1. chalcopyrite AgAlSe2 [I-42d], -2% uniaxial strain along [100]: DD-RSH-CAM calculated band-gap energy 2.83 eV [lab value: unstrained AgAlSe2 (chalcopyrite, I-42d): band gap 2.55 eV]
2. AlInPAs [Pmm2], -1.2% biaxial strain in the (010) plane: BEEF-vdW mean atomic volume 24.6 Å3/atom
3. RhZrSb [F-43m]: DFT-r2SCAN calculated lowest direct bandgap 2.204 eV
4. Zn₂STe [P3m1]: DFT-r2SCAN wavenumber of the lowest-lying optical phonon at the Brillouin zone centre (negative if imaginary) 30.14 1/cm
5. tetragonal SiS₂, -0.8% biaxial strain in the (001) plane: GW (G0W0@r2SCAN) calculated lowest direct bandgap 4.792 eV
6. Y₂Se₃ [C2/m], -3% biaxial strain in the (001) plane: PET-OMat-S (machine-learned potential) E(ε) − E(0) 14.45 meV/atom, average in-plane stress (tensile positive) -2.773 GPa
7. WCr₃Sb₈ [P422], -3.6% biaxial strain in the (110) plane, other dimensions held: optPBE-vdW magnetic moment 0.57 μB per atom
8. AuNa₄IBrCl [P2/m]: SevenNet-l3i5 (machine-learned potential) ΔEf -1.23 eV atom⁻¹
9. SnCd₄Se₂Te₃ [R3m]: DFT-HSE06 calculated band-gap energy 0.00 eV
10. BAl4Sb5 [I-4]: DFT-PBEsol mean atomic volume 26.5 Å3/atom
11. LaInSiSn [Pmmm], on the lattice of LaInGaSn: SCAN+rVV10 (remark: doubtful) Fermi-surface average of vF 7.442 10⁵ m/s
12. SnHfGe₂O₈ [I-4]: PET-MAD-S 1.6 (machine-learned potential) mean atomic volume 10.3 Å3/atom
13. rutile-type RuO₂, +3% biaxial strain in the (110) plane, other dimensions held: SevenNet-l3i5 (machine-learned potential) wavenumber of the lowest-lying optical phonon at the Brillouin zone centre (negative if imaginary) 135.4 1/cm
14. Sn2CGe [P-4m2]: DFT-PBEsol DOS near EF (about ±0.2 eV) 0.115 states/eV per atom, Voigt–Reuss–Hill shear modulus 37.44 GPa, aggregate Young's modulus Y (VRH) 97.03 GPa, c11 127.2 GPa, c12 57.60 GPa, c13 59.24 GPa
15. GaCoMn₂ [F-43m], +1.2% biaxial strain in the (001) plane: DFT-r2SCAN (remark: without LO-TO splitting) top zone-centre optical mode 284 1/cm
16. InLi₃Na₂O₄ [C2]: DFT-r2SCAN mean atomic volume 12.3 Å3/atom
17. InVTa [Imma]: DFT-r2SCAN DOS near EF (about ±0.2 eV) 0.772 states/eV per atom
18. La2CrNiO6 [R-3]: DFT-PBEsol (remark: without LO-TO splitting) top zone-centre optical mode 626 1/cm
19. SnPAsO₆ [P312], on the lattice of SnVAsO6: DFT-PBEsol wavenumber of the lowest-lying optical phonon at the Brillouin zone centre (negative if imaginary) 106.4 1/cm
20. AgTlGeF6 [P312]: DFT-r2SCAN wavenumber of the lowest-lying optical phonon at the Brillouin zone centre (negative if imaginary) -25.33 1/cm, average ε∞ 2.354, polarization-averaged long-wavelength refractive index 1.534, birefringence (ne − no) -0.025
21. Al₂Zn₂La [P4/mmm]: DFT (LDA) ΔEf -0.44 eV atom⁻¹
22. Zn₂Cd₃S₄Se [R3m], -0.5% uniaxial strain along [11-20]: MACE-MPA-0 (machine-learned potential) mean atomic volume 24.4 Å3/atom
23. Sc₂CuAuTe₄ [I-42m]: v2-sregTM hole conductivity effective mass (directional harmonic mean) 0.921 mₑ
24. BaCuGe [P-6m2]: mBEEF mean atomic volume 26.1 Å3/atom